Relaxed structures from a DFT study of Sb at the Σ5 (001) twist grain boundary in bcc Mo

They can include metastable forms and reference structures, such as a clean host or a free molecule. Learned potentials proposed many of the starting structures, and made any amorphous part.

A periodic cell (Mo163Sb), relaxed in r2SCAN with the first 32 atoms held:
164
Lattice="9.9636 0 0 0 9.9636 0 -1.9842 1.9842 26.1971" pbc="T T T"
Mo 8.542 0.077 0
Mo 5.398 1.915 0
Mo 3.56 5.059 0
Mo 0.416 6.897 0
Mo 2.547 2.244 0.391
Mo 6.412 4.729 0.389
Mo 7.529 7.226 0.391
Mo 1.431 9.711 0.389
Mo 3.637 0.346 1.726
Mo 0.344 1.646 1.73
Mo 8.619 5.328 1.726
Mo 5.326 6.629 1.73
Mo 7.367 2.426 1.924
Mo 4.48 3.487 1.946
Mo 1.596 4.55 1.923
Mo 2.384 7.408 1.924
Mo 9.462 8.469 1.946
Mo 6.578 9.532 1.923
Mo 4.986 2.981 24.251
Mo 1.066 5.079 24.274
Mo 3.925 5.868 24.273
Mo 0.004 7.963 24.251
Mo 6.049 10.062 24.274
Mo -1.057 10.85 24.273
Mo 1.845 2.138 24.471
Mo -1.837 3.827 24.467
Mo 6.827 7.12 24.471
Mo 3.145 8.81 24.467
Mo 6.228 4.914 25.808
Mo -1.239 6.03 25.807
Mo 1.246 9.896 25.808
Mo 3.743 11.012 25.807
Mo 8.49 0.492 3.412
Mo 5.457 1.493 3.408
Mo 2.484 2.449 3.395
Mo 9.465 3.483 3.406
Mo 6.481 4.518 3.39
Mo 3.506 5.474 3.414
Mo 0.476 6.476 3.408
Mo 7.467 7.431 3.397
Mo 4.481 8.464 3.402
Mo 1.5 9.498 3.394
Mo 3.488 0.48 4.938
Mo 0.496 1.498 4.938
Mo 8.472 5.461 4.938
Mo 5.477 6.479 4.937
Mo 7.471 2.481 4.975
Mo 4.486 3.48 4.992
Mo 1.501 4.475 4.986
Mo 2.488 7.463 4.981
Mo 9.47 8.46 4.994
Mo 6.482 9.457 4.983
Mo 5.481 1.484 6.539
Mo 2.494 2.479 6.538
Mo -0.49 3.474 6.54
Mo 6.476 4.479 6.526
Mo 0.497 6.466 6.542
Mo 7.474 7.463 6.546
Mo 4.487 8.457 6.531
Mo 1.493 9.458 6.538
Mo 8.475 10.446 6.545
Mo 3.491 5.466 6.556
Mo 0.5 1.484 8.092
Mo 7.477 2.472 8.092
Mo 4.487 3.46 8.135
Mo 1.499 4.475 8.136
Mo 8.465 5.466 8.09
Mo 5.483 6.459 8.086
Mo 2.498 7.459 8.101
Mo -0.487 8.448 8.143
Mo 6.485 9.452 8.13
Mo 3.484 10.442 8.093
Mo 6.48 4.463 9.648
Mo 5.493 1.458 9.651
Mo 2.493 2.491 9.673
Mo -0.471 3.462 9.672
Mo 3.492 5.423 9.691
Mo 0.488 6.462 9.666
Mo 7.485 7.495 9.687
Mo 4.516 8.453 9.665
Mo 1.479 9.446 9.681
Mo 8.471 10.405 9.685
Mo 5.509 6.483 11.134
Mo 0.506 1.478 11.167
Mo 7.574 2.527 11.158
Mo 8.379 5.391 11.164
Mo 2.595 7.513 11.163
Mo 3.399 10.38 11.172
Mo 4.694 3.237 11.302
Mo 1.318 4.639 11.321
Mo -0.363 8.305 11.371
Mo 6.345 9.597 11.369
Mo 2.383 2.695 12.676
Sb 3.61 5.225 12.736
Mo 7.403 7.696 12.72
Mo 8.538 10.221 12.713
Mo 6.521 4.795 13.009
Mo 4.481 8.141 13.047
Mo -0.461 3.098 13.101
Mo 1.457 9.849 13.089
Mo 6.726 2.045 13.492
Mo -0.744 5.927 13.483
Mo 1.709 7.087 13.514
Mo 4.242 10.916 13.496
Mo -0.176 8.146 14.825
Mo 6.131 9.799 14.812
Mo 4.858 3.136 14.879
Mo 1.106 4.856 14.882
Mo 1.928 1.908 15.007
Mo 6.905 6.882 15.029
Mo -0.934 11.074 15.029
Mo 7.978 3.994 15.056
Mo 2.979 8.989 15.065
Mo 4.032 6.108 15.153
Mo 6.929 1.997 16.495
Mo 0 3.018 16.523
Mo 2.981 3.992 16.525
Mo 5.976 4.973 16.53
Mo -0.958 5.992 16.503
Mo 1.952 6.981 16.523
Mo 4.975 8.01 16.535
Mo 7.96 8.977 16.527
Mo 0.995 9.961 16.524
Mo 4.022 10.987 16.499
Mo -0.016 7.985 18.047
Mo 1.993 1.999 18.097
Mo 4.974 3.004 18.064
Mo 7.971 3.994 18.11
Mo 1.004 4.991 18.071
Mo 3.987 5.994 18.12
Mo 6.972 6.978 18.103
Mo 2.988 8.979 18.115
Mo 5.99 9.978 18.052
Mo -0.995 10.973 18.09
Mo 6.971 1.998 19.642
Mo -0.003 2.997 19.658
Mo 2.99 3.99 19.653
Mo 5.984 4.984 19.667
Mo -0.995 5.987 19.657
Mo 1.989 6.986 19.653
Mo 4.984 7.982 19.661
Mo 7.974 8.972 19.654
Mo 0.998 9.97 19.662
Mo 3.984 10.967 19.656
Mo 4.984 2.993 21.203
Mo 0.998 4.991 21.213
Mo 3.987 5.978 21.224
Mo 0.001 7.976 21.202
Mo 5.979 9.973 21.209
Mo -0.996 10.959 21.214
Mo 1.986 1.997 21.256
Mo 7.984 3.985 21.26
Mo 6.967 6.979 21.257
Mo 3.001 8.967 21.263
Mo 6.975 2.01 22.781
Mo 0.003 2.987 22.792
Mo 2.995 3.961 22.788
Mo 6.019 4.985 22.806
Mo -1.031 5.97 22.8
Mo 1.993 6.993 22.785
Mo 4.986 7.97 22.794
Mo 7.978 8.942 22.787
Mo 1.036 9.968 22.802
Mo 3.95 10.953 22.801

A periodic cell (Mo163Sb), relaxed in r2SCAN with the first 32 atoms held:
164
Lattice="9.9636 0 0 0 9.9636 0 -1.9842 1.9842 26.1971" pbc="T T T"
Mo 8.542 0.077 0
Mo 5.398 1.915 0
Mo 3.56 5.059 0
Mo 0.416 6.897 0
Mo 2.547 2.244 0.391
Mo 6.412 4.729 0.389
Mo 7.529 7.226 0.391
Mo 1.431 9.711 0.389
Mo 3.637 0.346 1.726
Mo 0.344 1.646 1.73
Mo 8.619 5.328 1.726
Mo 5.326 6.629 1.73
Mo 7.367 2.426 1.924
Mo 4.48 3.487 1.946
Mo 1.596 4.55 1.923
Mo 2.384 7.408 1.924
Mo 9.462 8.469 1.946
Mo 6.578 9.532 1.923
Mo 4.986 2.981 24.251
Mo 1.066 5.079 24.274
Mo 3.925 5.868 24.273
Mo 0.004 7.963 24.251
Mo 6.049 10.062 24.274
Mo -1.057 10.85 24.273
Mo 1.845 2.138 24.471
Mo -1.837 3.827 24.467
Mo 6.827 7.12 24.471
Mo 3.145 8.81 24.467
Mo 6.228 4.914 25.808
Mo -1.239 6.03 25.807
Mo 1.246 9.896 25.808
Mo 3.743 11.012 25.807
Mo 8.486 0.498 3.416
Mo 5.455 1.5 3.408
Mo 2.483 2.455 3.397
Mo 9.463 3.489 3.403
Mo 6.477 4.525 3.393
Mo 3.505 5.48 3.413
Mo 0.473 6.482 3.409
Mo 7.463 7.438 3.394
Mo 4.48 8.472 3.408
Mo 1.497 9.507 3.389
Mo 3.484 0.495 4.94
Mo 0.492 1.511 4.938
Mo 8.466 5.476 4.934
Mo 5.473 6.492 4.939
Mo 7.465 2.498 4.978
Mo 4.48 3.492 4.993
Mo 1.496 4.488 4.983
Mo 2.485 7.479 4.977
Mo 9.463 8.475 4.991
Mo 6.476 9.471 4.986
Mo 5.474 1.503 6.542
Mo 2.487 2.498 6.548
Mo 9.463 3.491 6.531
Mo 6.466 4.497 6.535
Mo 3.484 5.485 6.546
Mo 0.488 6.484 6.54
Mo 7.467 7.482 6.537
Mo 4.483 8.477 6.544
Mo 1.489 9.477 6.527
Mo 8.469 0.5 6.554
Mo 0.489 1.51 8.087
Mo 7.473 2.502 8.098
Mo 4.479 3.49 8.136
Mo 1.491 4.507 8.13
Mo 8.462 5.495 8.086
Mo 5.473 6.484 8.093
Mo 2.491 7.489 8.1
Mo -0.507 8.478 8.133
Mo 6.465 9.482 8.142
Mo 3.477 10.472 8.093
Mo 5.49 1.506 9.666
Mo 2.486 2.543 9.685
Mo -0.502 3.503 9.654
Mo 6.451 4.505 9.669
Mo 3.485 5.473 9.677
Mo 0.486 6.508 9.655
Mo 7.469 7.523 9.681
Mo 4.499 8.484 9.687
Mo 1.463 9.477 9.66
Mo 8.456 10.434 9.691
Mo 0.47 1.482 11.137
Mo 7.562 2.574 11.164
Mo 8.367 5.437 11.16
Mo 5.473 6.489 11.169
Mo 2.578 7.548 11.17
Mo 3.386 10.419 11.162
Mo 4.658 3.328 11.316
Mo 1.293 4.719 11.298
Mo -0.367 8.334 11.366
Mo 6.343 9.624 11.375
Sb 2.372 2.735 12.74
Mo 3.596 5.271 12.679
Mo 7.407 7.708 12.708
Mo 8.544 10.234 12.724
Mo -0.542 3.176 13.004
Mo 1.51 9.779 13.039
Mo 6.441 4.871 13.111
Mo 4.518 8.087 13.082
Mo 6.727 2.039 13.482
Mo -0.741 5.924 13.494
Mo 1.743 7.012 13.495
Mo 4.274 10.84 13.519
Mo -0.144 8.129 14.818
Mo 6.164 9.778 14.819
Mo 4.88 3.107 14.887
Mo 1.127 4.827 14.877
Mo 4.058 6.056 15.009
Mo 6.922 6.854 15.029
Mo -0.919 11.046 15.029
Mo 7.972 3.97 15.056
Mo 3.008 8.94 15.068
Mo 1.951 1.856 15.156
Mo 6.942 1.97 16.5
Mo 0.01 2.991 16.526
Mo 3.006 3.971 16.525
Mo 5.986 4.945 16.529
Mo -0.944 5.965 16.5
Mo 1.963 6.938 16.496
Mo 4.992 7.965 16.52
Mo 7.99 8.949 16.528
Mo 1.01 9.915 16.54
Mo 4.033 10.945 16.528
Mo -0.006 7.949 18.049
Mo 2.001 1.965 18.128
Mo 4.98 2.973 18.069
Mo 7.979 3.966 18.111
Mo 1.011 4.959 18.068
Mo 3.995 5.961 18.09
Mo 6.982 6.951 18.099
Mo 3 8.943 18.116
Mo 6.001 9.943 18.051
Mo -0.984 10.945 18.096
Mo 6.978 1.977 19.648
Mo 2 6.96 19.647
Mo 0.005 2.976 19.662
Mo 2.998 3.965 19.653
Mo 5.992 4.964 19.664
Mo -0.988 5.964 19.652
Mo 4.993 7.954 19.656
Mo 7.978 8.947 19.655
Mo 1.005 9.942 19.667
Mo 3.993 10.94 19.663
Mo 4.989 2.976 21.206
Mo 1.002 4.973 21.211
Mo 3.99 5.961 21.216
Mo 0.007 7.957 21.201
Mo 5.985 9.953 21.209
Mo -0.991 10.941 21.217
Mo 1.99 1.98 21.264
Mo 7.988 3.968 21.26
Mo 6.972 6.962 21.255
Mo 3.008 8.95 21.262
Mo 6.978 2.003 22.783
Mo 0.005 2.978 22.796
Mo 2.998 3.954 22.789
Mo 6.023 4.976 22.804
Mo -1.028 5.963 22.799
Mo 1.996 6.984 22.783
Mo 4.988 7.96 22.791
Mo 7.979 8.936 22.787
Mo 1.04 9.957 22.805
Mo 3.954 10.944 22.803

A periodic cell (Mo163Sb), relaxed in r2SCAN with the first 32 atoms held:
164
Lattice="9.9636 0 0 0 9.9636 0 -1.9842 1.9842 26.1971" pbc="T T T"
Mo 8.542 0.077 0
Mo 5.398 1.915 0
Mo 3.56 5.059 0
Mo 0.416 6.897 0
Mo 2.547 2.244 0.391
Mo 6.412 4.729 0.389
Mo 7.529 7.226 0.391
Mo 1.431 9.711 0.389
Mo 3.637 0.346 1.726
Mo 0.344 1.646 1.73
Mo 8.619 5.328 1.726
Mo 5.326 6.629 1.73
Mo 7.367 2.426 1.924
Mo 4.48 3.487 1.946
Mo 1.596 4.55 1.923
Mo 2.384 7.408 1.924
Mo 9.462 8.469 1.946
Mo 6.578 9.532 1.923
Mo 4.986 2.981 24.251
Mo 1.066 5.079 24.274
Mo 3.925 5.868 24.273
Mo 0.004 7.963 24.251
Mo 6.049 10.062 24.274
Mo -1.057 10.85 24.273
Mo 1.845 2.138 24.471
Mo -1.837 3.827 24.467
Mo 6.827 7.12 24.471
Mo 3.145 8.81 24.467
Mo 6.228 4.914 25.808
Mo -1.239 6.03 25.807
Mo 1.246 9.896 25.808
Mo 3.743 11.012 25.807
Mo 8.488 0.495 3.414
Mo 5.456 1.497 3.409
Mo 2.484 2.452 3.396
Mo 9.465 3.487 3.403
Mo 6.479 4.522 3.393
Mo 3.507 5.477 3.417
Mo 0.475 6.479 3.409
Mo 7.466 7.436 3.397
Mo 4.482 8.468 3.405
Mo 1.498 9.503 3.392
Mo 3.488 0.489 4.939
Mo 0.494 1.506 4.938
Mo 8.469 5.471 4.94
Mo 5.476 6.487 4.938
Mo 7.467 2.49 4.978
Mo 4.484 3.486 4.995
Mo 1.498 4.484 4.986
Mo 2.488 7.473 4.981
Mo 9.465 8.469 4.994
Mo 6.48 9.464 4.988
Mo 5.474 1.495 6.542
Mo 2.489 2.492 6.538
Mo 9.464 3.486 6.533
Mo 6.472 4.489 6.533
Mo 0.494 6.476 6.544
Mo 7.473 7.472 6.546
Mo 4.487 8.467 6.538
Mo 1.49 9.47 6.534
Mo 8.469 10.457 6.547
Mo 3.49 5.476 6.555
Mo 0.492 1.496 8.084
Mo 7.474 2.492 8.096
Mo 4.484 3.471 8.144
Mo 1.493 4.494 8.14
Mo 8.461 5.486 8.095
Mo 5.476 6.472 8.089
Mo 2.497 7.468 8.095
Mo -0.496 8.46 8.133
Mo 6.476 9.47 8.15
Mo 3.481 10.461 8.085
Mo 1.483 9.449 9.641
Mo 5.477 1.496 9.663
Mo 2.494 2.526 9.677
Mo -0.487 3.488 9.654
Mo 6.457 4.487 9.666
Mo 3.477 5.443 9.708
Mo 0.5 6.469 9.677
Mo 7.492 7.516 9.704
Mo 4.512 8.451 9.673
Mo 8.463 10.423 9.683
Mo 0.487 1.532 11.111
Mo 5.497 6.467 11.145
Mo 3.435 10.399 11.115
Mo 7.558 2.562 11.162
Mo 8.373 5.405 11.167
Mo 2.606 7.503 11.154
Mo -0.359 8.317 11.315
Mo 4.631 3.315 11.368
Mo 1.342 4.615 11.373
Mo 6.291 9.634 11.405
Mo 2.411 2.7 12.697
Mo 3.555 5.194 12.71
Mo 7.426 7.73 12.71
Mo 8.47 10.255 12.699
Mo -0.526 3.163 13.042
Mo 6.409 4.907 13.102
Sb 1.36 9.827 13.098
Mo 4.666 7.936 13.158
Mo 6.698 2.053 13.484
Mo -0.738 5.929 13.483
Mo 1.794 6.968 13.493
Mo 4.194 10.879 13.498
Mo 4.822 3.127 14.829
Mo 1.163 4.799 14.795
Mo 6.109 9.811 14.822
Mo -0.143 8.102 14.882
Mo 4.061 6.059 15.034
Mo 6.907 6.876 15.029
Mo -0.962 11.072 15.04
Mo 1.936 1.936 15.082
Mo 7.967 3.999 15.053
Mo 3.029 8.951 15.084
Mo 6.944 1.979 16.489
Mo -0.012 3.013 16.523
Mo 2.994 3.979 16.528
Mo 5.986 4.958 16.529
Mo -0.949 5.993 16.494
Mo 1.96 6.966 16.514
Mo 4.987 7.979 16.541
Mo 7.967 8.964 16.515
Mo 4.024 10.959 16.52
Mo 0.984 9.949 16.554
Mo 1.006 4.978 18.048
Mo 1.996 1.983 18.113
Mo 4.97 2.986 18.051
Mo 7.97 3.978 18.109
Mo 3.994 5.977 18.1
Mo 6.984 6.963 18.102
Mo -0.004 7.97 18.062
Mo 2.995 8.959 18.114
Mo 5.993 9.959 18.056
Mo -0.996 10.962 18.101
Mo 6.976 1.992 19.641
Mo 1.994 6.97 19.649
Mo 0.003 2.988 19.659
Mo 2.994 3.977 19.653
Mo 5.987 4.973 19.665
Mo -0.993 5.975 19.651
Mo 4.986 7.966 19.663
Mo 7.975 8.96 19.652
Mo 1.006 9.955 19.664
Mo 3.992 10.954 19.659
Mo 4.987 2.985 21.201
Mo 1 4.982 21.207
Mo 3.989 5.969 21.218
Mo 0.005 7.966 21.202
Mo 5.984 9.964 21.21
Mo -0.991 10.952 21.215
Mo 1.988 1.989 21.258
Mo 7.987 3.977 21.26
Mo 6.971 6.97 21.256
Mo 3.006 8.959 21.26
Mo 6.977 2.007 22.78
Mo 0.004 2.984 22.793
Mo 2.997 3.958 22.787
Mo 6.021 4.981 22.804
Mo -1.029 5.968 22.8
Mo 1.995 6.99 22.784
Mo 4.987 7.966 22.795
Mo 7.978 8.939 22.788
Mo 1.038 9.963 22.805
Mo 3.952 10.949 22.802

A periodic cell (Mo163Sb), relaxed in r2SCAN with the first 32 atoms held:
164
Lattice="9.9636 0 0 0 9.9636 0 -1.9842 1.9842 26.1971" pbc="T T T"
Mo 8.542 0.077 0
Mo 5.398 1.915 0
Mo 3.56 5.059 0
Mo 0.416 6.897 0
Mo 2.547 2.244 0.391
Mo 6.412 4.729 0.389
Mo 7.529 7.226 0.391
Mo 1.431 9.711 0.389
Mo 3.637 0.346 1.726
Mo 0.344 1.646 1.73
Mo 8.619 5.328 1.726
Mo 5.326 6.629 1.73
Mo 7.367 2.426 1.924
Mo 4.48 3.487 1.946
Mo 1.596 4.55 1.923
Mo 2.384 7.408 1.924
Mo 9.462 8.469 1.946
Mo 6.578 9.532 1.923
Mo 4.986 2.981 24.251
Mo 1.066 5.079 24.274
Mo 3.925 5.868 24.273
Mo 0.004 7.963 24.251
Mo 6.049 10.062 24.274
Mo -1.057 10.85 24.273
Mo 1.845 2.138 24.471
Mo -1.837 3.827 24.467
Mo 6.827 7.12 24.471
Mo 3.145 8.81 24.467
Mo 6.228 4.914 25.808
Mo -1.239 6.03 25.807
Mo 1.246 9.896 25.808
Mo 3.743 11.012 25.807
Mo 8.487 0.493 3.415
Mo 5.456 1.496 3.409
Mo 2.483 2.452 3.397
Mo 9.462 3.485 3.406
Mo 6.478 4.52 3.391
Mo 3.505 5.476 3.413
Mo 0.473 6.478 3.41
Mo 7.464 7.433 3.396
Mo 4.481 8.467 3.405
Mo 1.497 9.504 3.392
Mo 3.485 0.485 4.942
Mo 0.493 1.504 4.938
Mo 8.469 5.468 4.938
Mo 5.475 6.484 4.938
Mo 7.468 2.488 4.98
Mo 4.483 3.483 4.994
Mo 1.498 4.481 4.987
Mo 2.485 7.47 4.979
Mo 9.465 8.467 4.997
Mo 6.479 9.463 4.987
Mo 5.475 1.494 6.545
Mo 2.488 2.488 6.548
Mo -0.495 3.483 6.538
Mo 6.474 4.484 6.529
Mo 3.489 5.471 6.547
Mo 0.495 6.474 6.541
Mo 7.473 7.47 6.54
Mo 4.486 8.465 6.539
Mo 1.489 9.468 6.531
Mo 8.468 10.457 6.554
Mo 0.496 1.497 8.088
Mo 7.478 2.482 8.102
Mo 4.485 3.471 8.144
Mo 1.494 4.494 8.143
Mo 8.463 5.474 8.089
Mo 5.479 6.473 8.084
Mo 2.492 7.471 8.092
Mo 6.473 9.469 8.132
Mo 3.478 10.463 8.089
Mo -0.499 8.459 8.153
Mo 4.494 8.483 9.648
Mo 5.478 1.5 9.676
Mo 2.5 2.523 9.706
Mo -0.478 3.48 9.672
Mo 6.465 4.478 9.65
Mo 3.483 5.44 9.682
Mo 0.5 6.471 9.662
Mo 7.478 7.506 9.679
Mo 1.467 9.48 9.665
Mo 8.448 10.412 9.708
Mo 0.483 1.499 11.145
Mo 5.492 6.434 11.111
Mo 2.541 7.527 11.113
Mo 7.567 2.562 11.165
Mo 8.382 5.405 11.163
Mo 3.369 10.424 11.158
Mo 6.335 9.612 11.318
Mo 4.64 3.346 11.372
Mo 1.345 4.653 11.373
Mo -0.307 8.295 11.404
Mo 2.425 2.772 12.705
Mo 3.573 5.262 12.698
Mo 7.477 7.677 12.694
Mo 8.516 10.2 12.709
Mo -0.425 3.057 13.099
Mo 6.504 4.809 13.053
Sb 4.623 8.1 13.1
Mo 1.314 9.997 13.164
Mo 6.723 2.037 13.481
Mo -0.714 5.913 13.486
Mo 1.792 7.049 13.495
Mo 4.191 10.961 13.494
Mo 4.824 3.16 14.801
Mo 1.162 4.836 14.824
Mo -0.122 8.113 14.828
Mo 6.126 9.828 14.879
Mo 1.926 1.905 15.033
Mo 6.949 6.853 15.038
Mo -0.922 11.049 15.029
Mo 7.982 3.966 15.051
Mo 4.046 6.025 15.082
Mo 2.956 8.978 15.083
Mo 6.934 1.969 16.49
Mo -0.001 3.006 16.523
Mo 2.991 3.985 16.528
Mo 5.998 4.95 16.527
Mo -0.959 5.984 16.493
Mo 1.961 6.967 16.515
Mo 5.002 7.977 16.546
Mo 7.982 8.962 16.514
Mo 0.997 9.949 16.544
Mo 4.024 10.96 16.518
Mo 4.978 2.986 18.045
Mo 1.993 1.984 18.107
Mo 7.979 3.982 18.109
Mo 1.013 4.979 18.055
Mo 3.99 5.976 18.105
Mo 6.982 6.962 18.108
Mo -0.01 7.968 18.052
Mo 2.99 8.965 18.113
Mo 5.987 9.958 18.066
Mo -0.999 10.961 18.094
Mo 6.976 1.988 19.642
Mo -0.994 5.972 19.65
Mo 1.99 6.973 19.649
Mo 0.001 2.987 19.659
Mo 2.992 3.979 19.654
Mo 5.985 4.972 19.665
Mo 4.984 7.969 19.657
Mo 7.976 8.959 19.651
Mo 1.002 9.959 19.668
Mo 3.989 10.957 19.657
Mo 4.986 2.983 21.199
Mo 0.999 4.981 21.21
Mo 3.987 5.968 21.217
Mo 0.002 7.965 21.202
Mo 5.981 9.963 21.209
Mo -0.995 10.951 21.216
Mo 1.987 1.989 21.258
Mo 7.985 3.977 21.26
Mo 6.967 6.969 21.255
Mo 3.002 8.958 21.259
Mo 6.975 2.007 22.782
Mo 0.004 2.983 22.793
Mo 2.996 3.957 22.788
Mo 6.021 4.98 22.805
Mo -1.03 5.966 22.799
Mo 1.995 6.988 22.784
Mo 4.986 7.964 22.793
Mo 7.977 8.94 22.788
Mo 1.037 9.961 22.805
Mo 3.952 10.947 22.801

A periodic cell (Mo163Sb), relaxed in r2SCAN with the first 32 atoms held:
164
Lattice="9.9636 0 0 0 9.9636 0 -1.9842 1.9842 26.1971" pbc="T T T"
Mo 8.542 0.077 0
Mo 5.398 1.915 0
Mo 3.56 5.059 0
Mo 0.416 6.897 0
Mo 2.547 2.244 0.391
Mo 6.412 4.729 0.389
Mo 7.529 7.226 0.391
Mo 1.431 9.711 0.389
Mo 3.637 0.346 1.726
Mo 0.344 1.646 1.73
Mo 8.619 5.328 1.726
Mo 5.326 6.629 1.73
Mo 7.367 2.426 1.924
Mo 4.48 3.487 1.946
Mo 1.596 4.55 1.923
Mo 2.384 7.408 1.924
Mo 9.462 8.469 1.946
Mo 6.578 9.532 1.923
Mo 4.986 2.981 24.251
Mo 1.066 5.079 24.274
Mo 3.925 5.868 24.273
Mo 0.004 7.963 24.251
Mo 6.049 10.062 24.274
Mo -1.057 10.85 24.273
Mo 1.845 2.138 24.471
Mo -1.837 3.827 24.467
Mo 6.827 7.12 24.471
Mo 3.145 8.81 24.467
Mo 6.228 4.914 25.808
Mo -1.239 6.03 25.807
Mo 1.246 9.896 25.808
Mo 3.743 11.012 25.807
Mo 8.489 0.494 3.412
Mo 5.459 1.495 3.404
Mo 2.486 2.451 3.395
Mo 9.465 3.486 3.401
Mo 6.48 4.519 3.39
Mo 3.509 5.476 3.41
Mo 0.477 6.476 3.403
Mo 7.468 7.432 3.394
Mo 4.484 8.467 3.402
Mo 1.499 9.502 3.385
Mo 3.488 0.487 4.936
Mo 0.495 1.503 4.943
Mo 8.474 5.468 4.946
Mo 5.481 6.484 4.937
Mo 7.47 2.486 4.979
Mo 4.49 3.487 5
Mo 1.502 4.479 4.984
Mo 2.49 7.469 4.989
Mo 9.467 8.466 4.994
Mo 6.48 9.463 4.991
Mo 5.482 1.484 6.536
Mo 2.494 2.49 6.545
Mo -0.495 3.491 6.535
Mo 6.472 4.481 6.529
Mo 3.494 5.471 6.539
Mo 0.498 6.473 6.523
Mo 7.478 7.471 6.546
Mo 4.494 8.463 6.528
Mo 1.497 9.469 6.513
Mo 8.481 10.457 6.551
Mo 0.497 1.492 8.084
Mo 7.486 2.488 8.101
Mo 4.497 3.466 8.147
Mo 1.492 4.472 8.133
Mo 8.466 5.48 8.096
Mo 5.497 6.468 8.077
Mo 2.499 7.46 8.103
Mo -0.502 8.461 8.143
Mo 6.489 9.474 8.14
Mo 3.488 10.466 8.076
Mo 0.474 6.453 9.607
Mo 4.541 8.478 9.621
Mo 1.458 9.479 9.603
Mo 5.475 1.487 9.659
Mo 2.504 2.524 9.708
Mo -0.477 3.475 9.676
Mo 6.47 4.484 9.664
Mo 3.5 5.396 9.668
Mo 7.498 7.519 9.723
Mo 8.451 10.405 9.722
Mo 0.496 1.509 11.145
Mo 5.484 6.453 11.136
Mo 7.568 2.562 11.169
Mo 8.362 5.412 11.184
Sb 2.605 7.533 11.228
Mo 3.369 10.413 11.15
Mo 4.693 3.285 11.401
Mo 1.298 4.663 11.391
Mo 6.242 9.642 11.402
Mo -0.219 8.273 11.453
Mo 2.434 2.767 12.689
Mo 3.567 5.206 12.676
Mo 7.473 7.746 12.66
Mo 8.494 10.201 12.661
Mo -0.418 3.035 13.091
Mo 6.399 4.96 13.131
Mo 4.815 7.889 13.313
Mo 1.206 10.086 13.322
Mo 6.729 2.056 13.484
Mo -0.757 5.906 13.5
Mo 4.175 10.896 13.469
Mo 1.779 7.026 13.637
Mo 4.825 3.131 14.815
Mo 1.135 4.827 14.845
Mo -0.136 8.122 14.84
Mo 6.095 9.827 14.824
Mo 1.931 1.919 15.041
Mo 7.967 3.979 15.042
Mo 6.947 6.889 15.037
Mo 2.987 8.977 15
Mo -0.967 11.049 15.038
Mo 4.061 6.045 15.052
Mo 6.931 1.99 16.503
Mo -0.016 3.002 16.525
Mo 2.988 3.984 16.528
Mo 5.991 4.965 16.523
Mo -0.959 5.981 16.515
Mo 1.962 6.973 16.536
Mo 4.974 7.986 16.533
Mo 7.962 8.97 16.518
Mo 0.996 9.951 16.543
Mo 4.016 10.953 16.501
Mo 4.971 2.985 18.048
Mo 1.994 1.986 18.107
Mo 7.967 3.981 18.108
Mo 1.003 4.978 18.059
Mo 3.987 5.979 18.102
Mo 6.974 6.967 18.103
Mo -0.013 7.976 18.056
Mo 2.99 8.966 18.097
Mo 5.988 9.96 18.054
Mo -0.996 10.962 18.095
Mo 6.968 1.99 19.648
Mo -0.002 2.987 19.66
Mo 2.988 3.979 19.658
Mo 5.983 4.975 19.663
Mo -0.995 5.977 19.66
Mo 1.991 6.975 19.654
Mo 4.981 7.97 19.663
Mo 7.97 8.962 19.653
Mo 1 9.957 19.671
Mo 3.985 10.956 19.654
Mo 4.984 2.985 21.2
Mo 0.998 4.981 21.209
Mo 3.987 5.97 21.217
Mo 0 7.967 21.203
Mo 5.981 9.964 21.208
Mo -0.995 10.953 21.214
Mo 1.986 1.989 21.257
Mo 7.983 3.978 21.257
Mo 6.967 6.971 21.256
Mo 3.002 8.96 21.258
Mo 6.975 2.007 22.784
Mo 0.003 2.984 22.794
Mo 2.995 3.958 22.791
Mo 6.019 4.981 22.805
Mo -1.031 5.967 22.803
Mo 1.993 6.989 22.785
Mo 4.984 7.967 22.794
Mo 7.977 8.94 22.789
Mo 1.038 9.963 22.807
Mo 3.951 10.95 22.802
